Calculated properties

We ran time-dependent LDA on MgHSCl [Pmn2_1, No. 31] and found that its main peak of electron energy loss by TDDFT is 19.3 eV.
When NaPd2Sb [Fm-3m] is calculated with PBEsol, the logarithmic mean energy of the phonons that couple is 7.0 meV, the London penetration depth without defects is 41 nm, the coherence length without defects is 359 nm, the spread of the superconducting gap over the Fermi surface is 63 % and the product of λ and the phonons' mean square energy is 55 meV².
When ScTaOs2 [Fm-3m, No. 225] is calculated with PBEsol, the resistivity at 300 K is 5 μΩ cm.
We ran r²SCAN on Ca2GaGe [Amm2, No. 38] and found that its plasma energy in r2SCAN is 2.61 eV, its resistivity at 300 K of a square wire 8 nm wide in r2SCAN is 28.8 μΩ cm, its phonon-limited resistivity at 77 K by Ziman's formula in r2SCAN is 6.09 μΩ cm, its rise of the phonon-limited resistivity with temperature at 300 K in r2SCAN is 0.357 % per K, its Drude lifetime of the electrons at 300 K in r2SCAN is 19.6 fs and its ratio of the highest to the lowest resistivity by direction in r2SCAN is 9.38.
We ran r²SCAN on KLuF4 [Cmcm, No. 63] and found that its net moment is 0.0 μB per atom.
We ran HSE06 on InSb2S4I [C2/m, No. 12] and found that its computed band gap is 1.4 eV.
When HfZrN [P3m1, No. 156] is calculated with PBE, the net moment is 0.0 μB per atom.
We ran r²SCAN on Rh4Ir3P4 [P-6m2, No. 187] and found that its energy of formation is -0.5 eV per atom.